DFT results

DFT (r2SCAN) run on O_i near the SiO2/4H-SiC(0001) and (000-1) interfaces (structure model 3), 0.1 Å into the 4H-SiC from interface 1, the Si face, (0001), of 4H-SiC against SiO2, bonded to 1 C + 1 Si at charge 0 (remark: one site in one model; shallow levels aren't counted) finished: energetically favoured defect charge q throughout the energy gap of 4H-SiC = 0.00 e